1T-TiSe2, 1.5 GPa
functional: PBE+D3(BJ)
a: 3.454 Å
c lattice constant: 5.766 Å
mass density: 5.736 g/cm^3
mean NN distance: 2.531 Å
shortest Se–neighbor distance in the first coordination shell: 2.531 Å
maximum first-shell Se–neighbour separation r_max: 2.531 Å
observed: TiSe2 (CdI2 type, P-3m1) at ambient pressure: a = 3.548, c = 5.998 Å; TiSe2 (hexagonal, P-3m1) at ambient pressure: density = 5.26 g/cm³

HgSiBi2 (P3m1)
functional: PBEsol
a: 4.553 Å
c lattice constant: 7.543 Å
mass density: 7.930 g/cm^3
mean NN distance: 2.735 Å